compound; symmetry; method; Re(ε) at 633 nm; imaginary permittivity ε″ at 633 nm
Zr-Ag-Al compound ZrAgAl; Pnma; r²SCAN; -2.2; 18
hcp hafnium; P63/mmc; r²SCAN; 7.1; 26
magnesium rhodium boride Mg8Rh4B; Fd-3m; r²SCAN; -6.7; 18
Zn-Ga compound ZnGa11; P6/mmm; r²SCAN; -59; 16
Y-Mg-Ru-Cu compound Y4MgRuCu2; R-3m; r²SCAN; -0.49; 16
Ba-Ag compound Ba3Ag2; I4/mmm; r2SCAN+rVV10; -0.99; 6.4
Sc-Rh-Zn compound Sc4RhZn3; Pmmm; r²SCAN; -1.0; 15
Rh-Sn compound RhSn2; I4/mcm; r²SCAN; -1.1; 22
Pd2Si3; P63/mmc; r²SCAN; 0.11; 15
Y-Hf-Zn compound Y2Hf3Zn2; R3m; r²SCAN; 1.2; 23
Sr-Cu-Ga-Al compound Sr2Cu4Ga3Al; P-4m2; r²SCAN; -15; 16
MgPd2Ga2; P4/mbm; r²SCAN; -5.9; 26
lanthanum aluminum silicide La2AlSi2; P4/mbm; r²SCAN; 6.6; 27
Mg-Rh-In compound Mg3RhIn4; I4/mmm; r²SCAN; -11; 23
Hf-Rh-Pd-Cu compound HfRhPdCu; F-43m; r²SCAN; -1.7; 17
Y2RhIrAl4; Amm2; r²SCAN; -3.4; 17
hafnium copper arsenide Hf2CuAs; P21/m; r²SCAN; 5.1; 14
MnNi2CuN; P4/mmm; r²SCAN; 0.19; 21
WFe2Ir; I-4m2; r²SCAN; 8.1; 30
Th-Cd compound ThCd2; P6/mmm; r²SCAN; -15; 31
Y2NiRhB2N2; P-4m2; r²SCAN; 0.25; 7.5
BaPt3P; P4/nmm; r²SCAN; 2.1; 22
AuCu3-type YbSn3; -; r²SCAN; -26; 26
thorium monoarsenide; Fm-3m; r2SCAN+rVV10; 2.9; 3.8